Formula; Symmetry; System; Theory; Remark; Result; lab value
ScPtSi (100); No. 62; -; r²SCAN; -; surface energy σ 1.77 J/m2; -
Al2Si2O7; C2/c; -; HSE; -; static dielectric constant ε_0 6.3; -
YBiSn2O7; Imma; -; r²SCAN+rVV10; -; theoretical band gap 3.46 eV; -
Al4C2SeS; No. 82; -; PBEsol, with HSE06's band energies; -; "weighted electron mobility μ(m*_DOS/m_e)^(3/2) 93 cm²/(V s); μ(m*_DOS/m_0)^(3/2) for holes 85 cm²/(V s); hole mobility perpendicular to the c axis in a tetragonal, trigonal or hexagonal crystal 73 cm²/(V s); electron mobility along the c axis of a tetragonal, trigonal or hexagonal crystal 360 cm²/(V s); ambipolar charge-carrier mobility (μ_amb) 120 cm²/(V s)"; -
BaPd2In3; No. 63; element: In; r²SCAN, harmonic; -; single-axis r.m.s. atomic displacement √⟨u²⟩ of In at T = 298 K (r2SCAN meta-GGA) 0.107 Å; -
KDyO2; No. 166; -; an optimally tuned hybrid; 4f levels left out; theoretical band gap 6.57 eV; -
Zn3O(SO4)2; No. 11; -; r²SCAN+rVV10; -; theoretical band gap 4.12 eV; -
Co3(P2O7)2; No. 14; -; r²SCAN+U; -; heat of formation -2.03 eV/atom; -
ilmenite-type MgGeO3; No. 148; temperature: 300, mass of: Mg, mass: 65.4; Boltzmann equation in the hybrid HSE06, with Mg's mass set to 65.4; -; "⟨κ_l⟩ (300 K, BTE, HSE06, one element assigned a different mass) 14.23 W m⁻¹ K⁻¹; lattice thermal conductivity along the most conductive direction at 300 K from the Boltzmann transport equation (HSE06, atomic mass of one element changed) 15.00 W m⁻¹ K⁻¹; lattice thermal conductivity along the least conductive direction at 300 K (BTE, HSE06, atomic mass of one element changed) 12.69 W m⁻¹ K⁻¹; κ_ph along the most conductive direction divided by κ_ph along the least conductive at 300 K (Peierls–Boltzmann equation, HSE06, one element's mass artificially changed) 1.18; isotopically pure κ_lat at 300 K (orientational average, phonon BTE, HSE06, mass substitution on one element) 14.66 W m⁻¹ K⁻¹; average phonon linewidth-to-frequency ratio at 300 K from the HSE06 Boltzmann transport equation with the mass of one element altered 1.39 %"; -
M'-type YTaO4; -; -; Boltzmann equation in the hybrid HSE06; -; "relative coherence contribution to the lattice thermal conductivity at 300 K (BTE, HSE06) 6.05 %; lattice thermal conductivity anisotropy ratio κ_max/κ_min at 300 K (BTE, HSE06) 1.81; smallest principal value of the HSE06 BTE lattice thermal conductivity tensor at 300 K 3.88 W m⁻¹ K⁻¹; average fractional linewidth Γ/ω at T = 300 K from the HSE06 phonon BTE 2.00 %; orientation-averaged phonon thermal conductivity at 300 K calculated with the HSE06 hybrid functional 5.73 W m⁻¹ K⁻¹"; -
Cd5Te4S; No. 82; temperature: 600, bands: hse06, carriers: electrons, doping: 19; strained cells' stresses (r²SCAN); -; longitudinal elastic constant c_l (input to AMSET) 63 GPa; -
HgF; No. 139; -; HSE; -; theoretical minimum direct energy gap 3.67 eV; -
CaPd2Au3; No. 191; -; r²SCAN; -; atomic volume 19.5 Å3/atom; -
Cu2NiO3; No. 59; -; r²SCAN+U; -; "largest local moment 1.65 μ_B; J_s 0.00 T; energetic preference for ferromagnetism over the lowest-lying alternative ordering -107 meV per magnetic atom"; -
LiLa3Se4; No. 221; wavelength: 633, thickness: 10; PBEsol, for the best-conducting or the mean polarisation; above a zero of ε1 at 1.49 eV that is too damped to count; E_pl of the lowest plasmon mode (best-conducting or average polarization) 12.61 eV; -
Rb4HfO4; P21/c; (110) surface; r²SCAN; -; surface energy σ 0.41 J/m2; -
Zr5Ge2Sb2; Cmcm; -; r²SCAN+rVV10; -; net spin moment 0.00 μB/atom; -
Cu3VTe2Se2; No. 35; -; Boltzmann equation in r²SCAN+rVV10; -; "fraction of the phonon thermal conductivity carried by interband tunneling at 300 K (r2SCAN BTE) 0.70 %; anisotropy factor κ_lat(max)/κ_lat(min) at T = 300 K from the BTE with the r2SCAN meta-GGA 1.12; minimum principal component of κ_ph(300 K) from the BTE at the r²SCAN level 6.43 W m⁻¹ K⁻¹; mean relative phonon linewidth at 300 K (dispersion-corrected r2SCAN) 1.0 %; average lattice thermal conductivity at 300 K (r2SCAN+rVV10) 6.75 W m⁻¹ K⁻¹"; -
AgMg2GaS4; No. 31; temperature: 600, bands: hse06, carriers: holes, doping: 19; strained cells' stresses (r²SCAN+rVV10); -; longitudinal elastic constant c_l (input to AMSET) 92 GPa; -
ScGaO3; No. 62; temperature: 300; r²SCAN; -; κ_L along c at 300 K (r2SCAN-BTE) 4.81 W m⁻¹ K⁻¹; -
stannite CuZn2InS4; No. 121; -; r²SCAN; -; "lattice thermal conductivity κ_a at 300 K from r2SCAN BTE calculations 13.61 W m⁻¹ K⁻¹; b-axis κ_l at T = 300 K obtained by solving the BTE with the r²SCAN functional 13.61 W m⁻¹ K⁻¹; κ_L along c at 300 K (r2SCAN-BTE) 13.44 W m⁻¹ K⁻¹; cutoff MFP giving half of the total lattice thermal conductivity at 300 K by the BTE with the r2SCAN meta-GGA 233.9 nm; mean κ_lat at 300 K with no phonon–isotope scattering (r2SCAN phonon BTE) 13.74 W m⁻¹ K⁻¹; four-phonon contribution to the total scattering rate of heat-carrying phonons at 300 K (r2SCAN) 17.2 %"; -
CuBCl4; No. 112; -; r²SCAN+rVV10; -; "D_calc 2.86 g/cm^3; energy relative to the most stable decomposition products 32 meV atom⁻¹; crystal binding energy relative to isolated atoms 3.58 eV/atom"; -
Cu2MgSiSe2S2; No. 5; -; HSE06+D3; -; heat of formation -0.75 eV/atom; -
PrAuCd; No. 189; -; r²SCAN; -; K_0 79 GPa; -
Y3As2Te; No. 12; -; anisotropic Eliashberg theory in r²SCAN; -; r2SCAN superconducting critical temperature from the anisotropic Eliashberg equations 0.0 K; -
MgTeO4; P21/c; -; HSE06, of the electrons alone, at long wavelengths; -; "birefringence magnitude 0.091; refractive index 1.865"; -
Lu2GeO5 (110); No. 15; -; r²SCAN; -; surface energy σ 1.11 J/m2; -
Cd5OS4; No. 119; -; r²SCAN+rVV10; -; "D_calc 5.14 g/cm^3; energy relative to the most stable decomposition products 52 meV atom⁻¹; crystal binding energy relative to isolated atoms 3.01 eV/atom"; -
Ba2Sn; No. 62; -; r²SCAN; -; K_0 22 GPa; -
Zr3Al2O; No. 213; -; Boltzmann equation in r²SCAN; "without scattering by electrons; metallic, and in good metals electrons carry most of the heat; the lattice part leaves out scattering by electrons, so may be too high"; "anisotropy factor κ_lat(max)/κ_lat(min) at T = 300 K from the BTE with the r2SCAN meta-GGA 1.00; minimum principal component of κ_ph(300 K) from the BTE at the r²SCAN level 9.90 W m⁻¹ K⁻¹; avg. lattice thermal conductivity (LTC) at 300 K with the r2SCAN meta-GGA 9.9 W m⁻¹ K⁻¹"; -
beta-Cu2V2O7; -; -; r²SCAN+U; -; "D_calc 3.85 g/cm^3; energy relative to the most stable decomposition products -6 meV atom⁻¹"; density 3.86 g/cm³ (β (ziesite), measured specific gravity, synthetic)
Tl2CdGeTe4; No. 121; -; r²SCAN; -; heat of formation -0.34 eV/atom; -